Within DFT-LDA, LiIrS2 in P-3m1 is found to have a hole effective mass m<sub>h</sub>* harmonically averaged over directions of 0.687 m_e, a modulus of rigidity (Hill average) of 48.58 GPa, a polycrystalline Young's modulus (Hill) of 122.4 GPa, a second-order elastic constant C<sub>11</sub> of 217.9 GPa and a second-order elastic constant C<sub>12</sub> of 72.90 GPa.